Computed values

At the r²SCAN+rVV10 level, the (010) surface of Ru2Co2NiAl5 (Amm2) (8.1 Å film) shows a net spin moment of 0.14 μB/atom.
According to DFT-HSE06, Li3UO4 (I4/mmm) has a net spin moment of 0.12 μB/atom.
According to DFT-HSE06, the (11-20) facet of Co3Cu (R-3m) (7.4 Å thick film) (remark: doubtful: the cells may be in different spin or electronic states, so their differences needn't come from the stated change) has a net spin moment of 1.50 μB/atom.
According to BEEF-vdW, the (101) facet of MgMn2Rh3 (P4/mmm) (11.4 Å thick film) has a net spin moment of 1.39 μB/atom.